Computed values

Calculations on rhombohedral Ca3Ni7B2 in R-3m with r²SCAN yield an optical absorption per unit volume of a small spherical particle in water between 400 and 700 nm of 23 μm²/μm³ and an optical absorption per unit volume of a small spherical particle in water between 700 and 1350 nm of 4.8 μm²/μm³.
With r²SCAN, we obtain for tetragonal HoCoIn5 in P4/mmm a g(EF) of 0.31 per eV per atom.
With r²SCAN, we obtain for cubic CaYAuZn in F-43m a first-neighbor distance r(Ca–Au) of 3.10 Å, a first-neighbor distance r(Ca–Zn) of 3.10 Å and a first-neighbor distance r(Y–Au) of 3.10 Å.
Calculations on rhombohedral Na3Co3MnO8 in R-3m with r2SCAN+U yield a first-neighbor distance r(Mn–O) of 1.91 Å, a first-neighbor distance r(Co–O) of 1.93 Å and a first-neighbor distance r(Na–O) of 2.34 Å.
With r²SCAN, we obtain for orthorhombic TaCoAs in Pnma a bare plasma frequency ωpl of 2.55 eV, a root-mean-square Fermi velocity of 3.06 ×10⁵ m/s, an interconnect figure of merit ρλ of 25.2 ×10⁻¹⁶ Ω m², a lowest plasma frequency ωp of 2.52 eV, a plasma frequency along the direction where it is highest of 2.56 eV and a product of bulk resistivity and mean free path (ρ0λ) along the optimal axis of 22.1 ×10⁻¹⁶ Ω m².
Calculations on monoclinic Cs2HgF in C2/m with HSE06 yield a theoretical band gap Eg of 0.0 eV.
With r2SCAN+rVV10, we obtain for monoclinic SrLaI4 in C2/c a real part of the dielectric function at 633 nm of 3.5 and an imaginary part of the dielectric constant at a wavelength of 633 nm of 1.7.
With r2SCAN+U, we obtain for Cu2MgMn3O8 in P4332 a Cu local moment of -0.32 Bohr magnetons and a Mn local moment of 2.94 Bohr magnetons.